First-principles data

compound & space group & functional & result \\
\hline
Nb$_2$VRu$_5$B$_2$ & P4/mbm & DFT-r2SCAN & mean Bader basin volume (Nb) 12.7 Å³; mean Bader basin volume (V) 9.2 Å³; mean Bader basin volume (Ru) 15.7 Å³; mean Bader basin volume (B) 7.2 Å³ \\
MgAu$_6$Zn$_5$ & Cmmm & DFT-r2SCAN & mean Bader basin volume (Mg) 5.4 Å³; mean Bader basin volume (Au) 21.2 Å³; mean Bader basin volume (Zn) 11.6 Å³ \\
Zr5PdZn4 & P4/mmm & DFT-r2SCAN & mean Bader basin volume (Zr) 16.4 Å³; mean Bader basin volume (Pd) 22.7 Å³; mean Bader basin volume (Zn) 19.8 Å³ \\
Y$_8$Sb$_3$PTe$_4$ & R-3m & r2SCAN+rVV10 & mean Bader basin volume (Y) 16.8 Å³; mean Bader basin volume (Sb) 40.7 Å³; mean Bader basin volume (P) 33.6 Å³; mean Bader basin volume (Te) 41.3 Å³ \\
Ba$_4$As & Cm & r2SCAN+rVV10 & mean Bader basin volume (Ba) 50.6 Å³; mean Bader basin volume (As) 43.8 Å³ \\
Fe$_4$Pt$_5$Au & P4/mmm & DFT-r2SCAN & mean Bader basin volume (Fe) 10.0 Å³; mean Bader basin volume (Pt) 17.6 Å³; mean Bader basin volume (Au) 16.5 Å³ \\
Co4AsP3 & Pm & DFT-r2SCAN & mean Bader basin volume (Co) 9.7 Å³; mean Bader basin volume (As) 14.7 Å³; mean Bader basin volume (P) 13.6 Å³ \\
Fe$_2$ZrGa & Pmma & DFT-r2SCAN & mean Bader basin volume (Fe) 13.3 Å³; mean Bader basin volume (Zr) 15.4 Å³; mean Bader basin volume (Ga) 18.9 Å³ \\
Sc$_3$CoAl$_3$Sn$_2$ & P-62m & DFT-r2SCAN & mean Bader basin volume (Sc) 12.1 Å³; mean Bader basin volume (Co) 27.3 Å³; mean Bader basin volume (Al) 12.3 Å³; mean Bader basin volume (Sn) 35.1 Å³ \\
Nb$_5$GaSb$_2$ & I4/mcm & DFT-r2SCAN & mean Bader basin volume (Nb) 16.5 Å³; mean Bader basin volume (Ga) 16.9 Å³; mean Bader basin volume (Sb) 23.4 Å³ \\
CaRhPtSi$_2$ & I-4m2 & DFT-r2SCAN & mean Bader basin volume (Ca) 12.7 Å³; mean Bader basin volume (Rh) 19.3 Å³; mean Bader basin volume (Pt) 22.9 Å³; mean Bader basin volume (Si) 14.6 Å³ \\
ScPt6Sb & P4/mmm & DFT-r2SCAN & mean Bader basin volume (Sc) 9.1 Å³; mean Bader basin volume (Pt) 17.5 Å³; mean Bader basin volume (Sb) 15.1 Å³ \\
Tl$_3$BiNp$_2$S$_6$ & C2/m & r2SCAN+rVV10 & mean Bader basin volume (Tl) 30.1 Å³; mean Bader basin volume (Bi) 22.1 Å³; mean Bader basin volume (Np) 21.1 Å³; mean Bader basin volume (S) 28.4 Å³ \\
Ba$_2$HgNpS$_6$ & P2$_1$/c & r2SCAN+rVV10 & mean Bader basin volume (Ba) 26.6 Å³; mean Bader basin volume (Hg) 21.3 Å³; mean Bader basin volume (Np) 17.1 Å³; mean Bader basin volume (S) 29.2 Å³ \\
CaSc$_2$Zr$_3$N$_6$ & C2/m & DFT-r2SCAN & mean Bader basin volume (Ca) 10.6 Å³; mean Bader basin volume (Sc) 9.2 Å³; mean Bader basin volume (Zr) 11.1 Å³; mean Bader basin volume (N) 13.9 Å³ \\
Cu(C3H4O3N)2·2H2O & P-1 & r2SCAN+rVV10 & mean Bader basin volume (N) 11.4 Å³; mean Bader basin volume (H) 3.9 Å³; mean Bader basin volume (Cu) 9.7 Å³; mean Bader basin volume (C) 7.4 Å³; mean Bader basin volume (O) 15.6 Å³ \\
PrZn3P3 & P63/mmc & DFT-r2SCAN & mean Bader basin volume (Pr) 19.7 Å³; mean Bader basin volume (Zn) 14.7 Å³; mean Bader basin volume (P) 26.0 Å³ \\
Zr$_4$Nb$_2$Al$_3$C$_3$ & C2/c & DFT-r2SCAN & mean Bader basin volume (Zr) 14.2 Å³; mean Bader basin volume (Nb) 15.2 Å³; mean Bader basin volume (Al) 22.8 Å³; mean Bader basin volume (C) 13.2 Å³ \\
AgAuF$_2$ & R-3m & DFT-r2SCAN & mean Bader basin volume (Ag) 16.4 Å³; mean Bader basin volume (Au) 20.8 Å³; mean Bader basin volume (F) 12.1 Å³ \\
lithium erbium tetraphosphate & C2/c & DFT-r2SCAN & mean Bader basin volume (Li) 3.1 Å³; mean Bader basin volume (Er) 12.4 Å³; mean Bader basin volume (P) 2.8 Å³; mean Bader basin volume (O) 15.7 Å³ \\
La3Au2In3 & P-62m & DFT-r2SCAN & mean Bader basin volume (La) 23.4 Å³; mean Bader basin volume (Au) 29.1 Å³; mean Bader basin volume (In) 31.2 Å³ \\
Ca$_3$Ag$_2$AuIn$_3$ & P-62m & DFT-r2SCAN & mean Bader basin volume (Ca) 14.7 Å³; mean Bader basin volume (Ag) 31.1 Å³; mean Bader basin volume (Au) 28.0 Å³; mean Bader basin volume (In) 27.9 Å³ \\
Rb4AgAuP2 & C2/m & r2SCAN+rVV10 & mean Bader basin volume (Rb) 28.1 Å³; mean Bader basin volume (Ag) 27.9 Å³; mean Bader basin volume (Au) 31.7 Å³; mean Bader basin volume (P) 34.6 Å³ \\
TaNb$_{12}$Rh$_3$ & Pmmm & DFT-r2SCAN & mean Bader basin volume (Ta) 20.1 Å³; mean Bader basin volume (Nb) 16.1 Å³; mean Bader basin volume (Rh) 21.6 Å³ \\